Simulation summary

tetragonal Br1 Cl5 Cs2 Ge1 (I4mm), +0.8% uniaxial strain along [110] | PET-OMat-S (machine-learned potential) | lowest zone-center optical phonon frequency (negative if imaginary) 36.33 1/cm
rhombohedral Bi1 I6 Li2 Na1 (R3) | WC | lowest zone-center optical phonon frequency (negative if imaginary) 39.17 1/cm
tetragonal Bi1 Ge2 Sr1 (P4/mmm) | r2SCAN | lowest zone-center optical phonon frequency (negative if imaginary) -86.25 1/cm
orthorhombic Ca1 Sb2 Sr2 (Cmc2₁) | PET-OMat-S (machine-learned potential) | lowest zone-center optical phonon frequency (negative if imaginary) 55.02 1/cm | direction-averaged lattice contribution to the thermal conductivity at 300 K 0.898 W/(m K) | direction-averaged lattice contribution to the thermal conductivity at 300 K with every element isotopically pure 0.902 W/(m K)
Ta3Pd2 (I4/mmm), +1% biaxial strain in the (001) plane | EAM (force field) | lowest zone-center optical phonon frequency (negative if imaginary) 87.74 1/cm
chalcopyrite CdSnP2 (I-42d), +3% shear strain between [110] and [001] | HISS | lowest zone-center optical phonon frequency (negative if imaginary) 67.53 1/cm
monoclinic Ag3 Bi1 S2 Te2 (C2) | r2SCAN | lowest zone-center optical phonon frequency (negative if imaginary) 24.21 1/cm
orthorhombic ordered Sn₀.₄Si₀.₁Ge₀.₅ (Imm2), -1% biaxial strain in the (010) plane | MACE-MPA-0 (machine-learned potential) | lowest zone-center optical phonon frequency (negative if imaginary) 33.68 1/cm
tetragonal Ca1 N4 Si2 Zn1 (I4̄) | PBEsol | lowest zone-center optical phonon frequency (negative if imaginary) 172.2 1/cm | average electronic part of the relative permittivity 5.385 | long-wavelength index of refraction (isotropic average) 2.321 | optical anisotropy Δn (n_e − n_o) -0.049
orthorhombic Bi1 Ge1 Nd1 (Cmcm) | SevenNet-l3i5 (machine-learned potential) | lowest zone-center optical phonon frequency (negative if imaginary) 38.74 1/cm
TiNb5W2Al4 (I4mm), +1.2% shear strain between [110] and [001] | r2SCAN | lowest zone-center optical phonon frequency (negative if imaginary) 44.63 1/cm
hcp Ag (P6₃/mmc), +0.75% shear strain between [11-20] and [0001] | EAM (force field) | lowest zone-center optical phonon frequency (negative if imaginary) 78.17 1/cm
monoclinic Br2 H3 I1 Te3 Th3 (Cm), on the lattice of Th3Se3H3IBr2 | SevenNet-0+D3(BJ) (machine-learned potential) | lowest zone-center optical phonon frequency (negative if imaginary) 37.34 1/cm
monoclinic Au1 P1 S2 (Cm), +1.6% uniaxial strain along [001] | rVV10 | lowest zone-center optical phonon frequency (negative if imaginary) 83.88 1/cm
Zn8SeTe7 (P3m1) | PET-OMAD-S (machine-learned potential) | lowest zone-center optical phonon frequency (negative if imaginary) 20.50 1/cm
kesterite Cu2ZnGeS4 (I-4), -1.5% biaxial strain in the (110) plane | HSE06 | lowest zone-center optical phonon frequency (negative if imaginary) 73.18 1/cm